First-principles data

r2SCAN meta-GGA gives an isolated Ti atom dissolved in a-SiOₓ of composition x = 1.5 (mean over cells' lowest sites) (remark: not checked against measurements; the glass is a bond-switching model; charge or spin leaves the guest in some cells) a (1+/2+) charge transition level above the VBM of 0.68 eV and a (0/1+) charge transition level above the VBM of 1.62 eV.
HSE06 hybrid DFT gives Ti on Hf's site next to a vacancy of O in HfSiO4 (space group I41/amd) (in its lowest form at each charge) (remark: its two charges lie on unlike sites or axes; not checked against measurements) a (1+/2+) charge transition level above the VBM of 2.94 eV, a rate of change with pressure of ET − EV for the (+2/+1) level of 19 meV/GPa and a d[EC − ε(+2/+1)]/dP of 5 meV/GPa.